Within full matrix elements in PBEsol, on HSE06's bands, CsRb(SH)2 (I4/m) is found to have a full-matrix-element electron mobility of 41 cm² V⁻¹ s⁻¹. Within full matrix elements in PBEsol, on HSE06's bands, Cd2HgS3 (Imm2) is found to have a full-matrix-element electron mobility of 620 cm² V⁻¹ s⁻¹. Within full matrix elements in PBEsol, on HSE06's bands, BaO5PdPr2 (P4/mbm) is found to have a full-matrix-element electron mobility of 1.7 cm² V⁻¹ s⁻¹. Al2CaP2 (P63/mmc) was studied in full matrix elements in PBEsol, on HSE06's bands, where its full-matrix-element electron mobility equals 150 cm² V⁻¹ s⁻¹ and its hole mobility calculated with full matrix elements equals 370 cm² V⁻¹ s⁻¹.